Calculated properties

[r2SCAN] SrCaInSn (space group F-43m): interband ε2 (0.5 eV) = 30, interband ε2 (0.75 eV) = 21, interband ε2 (1 eV) = 17, interband ε2 (1.25 eV) = 17, interband ε2 (1.5 eV) = 14, interband ε2 (2 eV) = 8.8
[r2SCAN+U] Cs2AgCeCl6 (space group Fm-3m): band centre from the valence band top (filled shells, Ce 4f) = -0.20 eV, electrons per atom (filled shells, Cl 3p) = 5.6, band centre from the valence band top (filled shells, Cl 3p) = -3.23 eV
[r2SCAN] Sc2Al3Si2 (space group C2/m): interband ε2 (3 eV) = 21, interband ε2 (5 eV) = 10
[r2SCAN+U] KPb2PuBr8 (space group P2/m): volume = 37.8 Å³ per atom
[r2SCAN] Ir5AuZn6 (space group Immm): energy of formation = -0.20 eV per atom
[r2SCAN] PdRh3Te6 (space group R3): elastic constant (C15) = 0.8 GPa
[r2SCAN+U+rVV10] Sn2VBr6 (space group P2_1/c): sizes of spin moments (with spin-orbit coupling, V) = 2.56 μB, net spin moment (with spin-orbit coupling) = 3.00 μB per formula unit
[HSE06] Ba2CePaSb4 (space group P2/m): computed band gap = 0.34 eV
[r2SCAN + spin-orbit coupling] CuNi2Se4 (space group Fd-3m): spin magnetisation = 0.10 T
[r2SCAN] Sc8Au2C3N3 (space group P-3m1): states at Fermi level with spin-orbit coupling = 0.40 per eV per atom
[r2SCAN] ScTaRu2 (space group P4/mmm): field gradient Vzz (Sc) = -0.05 ×10²¹ V/m², field gradient's asymmetry (Sc) = 0.00, quadrupole coupling size (Sc) = 0.251 MHz, highest NQR line (Sc) = 0.054 MHz, field gradient Vzz (Ta) = 0.16 ×10²¹ V/m², field gradient's asymmetry (Ta) = 0.00
[r2SCAN] SrAgAl4 (space group Cmcm): mean Bader basin volume (Sr) = 18.2 Å³, mean Bader basin volume (Ag) = 29.4 Å³, mean Bader basin volume (Al) = 18.8 Å³
[r2SCAN + spin-orbit coupling] RbY3F10 (space group Fm-3m): valence spin splitting = 0.00 meV, valence spin splitting coefficient α = 0.00 eV Å, conduction spin splitting = 0.00 meV, conduction spin splitting coefficient α = 0.00 eV Å
[r2SCAN] GdScSi (space group I4/mmm): unscreened plasma energy of free electrons = 2.29 eV, least unscreened plasma energy over polarisations = 1.55 eV, lowest plasmon = 14.37 eV, sunlight absorbed by an opaque piece = 53 %, daylight through a 10 nm film = 28 %, width of hyperbolic range = 0.00 eV
[r2SCAN] Zr4Ru2In5 (space group P2/m): volume = 21.2 Å³ per atom
[r2SCAN+rVV10 shifted to the HSE06 gap] AgPdBr4 (space group C2/c): computed onset above band gap = 0.20 eV, onset of direct absorption at 10 per μm = 1.31 eV, direct absorption at 589 nm = 21 per μm, efficiency of an ideal solar cell 0.5 μm thick by direct absorption = 26.0 %
[r2SCAN+rVV10] CdGa2Br2Cl6 (space group P-3): distance to the next valence band = 0.41 eV
[HSE06] YRh2GaGe (space group I4mm): computed band gap = 0.00 eV
[r2SCAN] YPtSi (space group P-6m2): energy of formation = -1.25 eV per atom
[r2SCAN] YGeSbO5 (space group Pbca): nearest neighbours (Ge–O) = 1.74 Å, nearest neighbours (Sb–O) = 2.03 Å, nearest neighbours (Y–O) = 2.28 Å
[r2SCAN] YAuS2 (space group Pnma): energy above hull = 32 meV/atom, cohesive energy = 4.88 eV/atom, density = 6.05 g/cm³, formation energy with spin-orbit coupling = -1.506 eV/atom
[r2SCAN] Ti3NiSi3 (space group C2/m): elastic constant (C44) = 115 GPa, elastic constant (C55) = 92.8 GPa, elastic constant (C66) = 90.5 GPa, elastic constant (C15) = 5.8 GPa, elastic constant (C25) = 2.9 GPa, elastic constant (C35) = 3.3 GPa
[r2SCAN+U] Cu3TiO4 (space group Pnnm): volume = 11.7 Å³ per atom
[r2SCAN] La3AuSnS7 (space group P6_3): nearest neighbours (Sn–S) = 2.36 Å, nearest neighbours (Au–S) = 2.43 Å, nearest neighbours (La–S) = 2.93 Å